Simulation summary

DFT (PBEsol) gives trigonal Ga2AlPAs2 (P3m1, trigonal) (biaxially strained by -1.5% in the (11-20) plane) a hole mass (harmonic mean over directions) of 0.156 m_e, an energy relative to the unstrained cell of 4.986 meV/atom and a mean in-plane stress, positive in tension of -2.464 GPa.
DFT-LDA gives Ge5Si3 (P3m1) (+1% biaxial strain in the (0001) plane) (remark: without LO-TO splitting) a highest zone-center phonon frequency of 406 cm⁻¹.
DFT (PBEsol) gives YbSiCO (P3m1) (on the lattice of EuSiCO) a density of states within about 0.2 eV of the Fermi level of 0.737 states/eV per atom.
optB88-vdW predicts that rock-salt ZrN (Fm-3m) (remark: without LO-TO splitting) has a highest zone-center phonon frequency of 483 cm⁻¹.